Task: estimate the transition-state theory on r2SCAN+rVV10 (no better than guessing on published processes) result for the initial uptake of tetrakis(ethylmethylamido)hafnium with no inhibitor on bare Cu(111) versus 4H-SiC(0001), with one OH on each top Si atom (precursor at 10 Pa) (remark: this method missed its lab check on sticking probabilities; first steps on ideal surfaces, not a film's selectivity; this approach missed its lab check on selectivity; uptake on Cu(111) may be too high).
Answer: log10 of the uptake rate on Cu(111) over that on hydroxylated SiC (150 °C) 0.3, log10 of the uptake rate on Cu(111) over that on hydroxylated SiC (250 °C) 1.5 and log10 of the uptake rate on Cu(111) over that on hydroxylated SiC (350 °C) 2.4